[PBEsol] SrMg2H6 (P4/mmm), under an applied pressure of 12 GPa: lowest zone-center optical phonon frequency (negative if imaginary) = -320.6 cm^-1, average ε∞ = 4.021, directionally averaged long-wavelength refractive index = 2.005, optical anisotropy Δn (ne − no) = -0.140
[PBEsol] RhPdZnGa (P4mm) (remark: doubtful): intraband plasma frequency ωp (E ∥ c) = 4.651 eV
[HSE06] TaIrAl (Imma): calculated energy band gap = 0.00 eV
[HSE06] HgZn2S2Se (Imm2): calculated Eg^dir = 1.538 eV
[PBEsol] InAlSTe (Pm), (001) in-plane biaxial strain of +1%: lowest zone-center optical phonon frequency (negative if imaginary) = 38.82 cm^-1, average ε∞ = 12.91, directionally averaged long-wavelength refractive index = 3.592
[r2SCAN+rVV10] Ta7W (Cmmm): DOS near EF (about ±0.2 eV) = 1.131 states/eV per atom
[r2SCAN] YAu2Ge2 (I4/mmm), lattice fixed to that of YPd2Ge2: lowest zone-center optical phonon frequency (negative if imaginary) = 16.80 cm^-1
[PET-OMat-S (machine-learned potential)] indium monoxide (InO) (Immm): cell volume per atom = 19.0 Å^3/atom